Formula; Case; Method; Remark; O 1s binding energy shift without final-state effects, relative to the O average in the defect-free film [eV]; Change in the atom's initial-state O 1s binding energy on introducing the defect [eV]
am-InGaZnO₄; "O atom (of a hydroxyl; neighbours Zn at 1.95 Å (which has 4 O), In at 2.11 Å (6 O), In at 2.41 Å (6 O); H at 0.979 Å; 0.98 Å from the defect) at interstitial H (charge +1; as a hydroxyl; nearest metals Zn at 2.3 Å, Zn at 2.5 Å, In at 2.5 Å, In at 2.6 Å and In at 2.8 Å)"; r2SCAN; "not checked against measurements; a learned potential made the glass; without the cell's charged background, about 0.2 eV higher per unit of positive charge; with the core hole its sign may differ"; 0.40; 0.79